First-principles data

CsLuScF7 [Amm2] | r2SCAN meta-GGA (remark: doubtful) | conduction-band effective mass 3.85 m₀
Al2GaIn3As6 [P3m1] | TASK | conduction-band effective mass 0.10 m₀
Na2RbKS2 [P4mm] | WC | conduction-band effective mass 0.28 m₀
Al7P5As2 [R3m] | GGA-PBEsol | conduction-band effective mass 0.32 m₀
HgPbSTe [Pmm2] | r2SCAN meta-GGA | conduction-band effective mass 0.40 m₀
In2LuAlSe4S2 [P1] | GGA-PBEsol | conduction-band effective mass 0.14 m₀
InSb2O4Br [P4/mmm] | GGA-PBEsol | conduction-band effective mass 0.24 m₀
AlZnNO [Pca2_1] | AK13 | conduction-band effective mass 0.37 m₀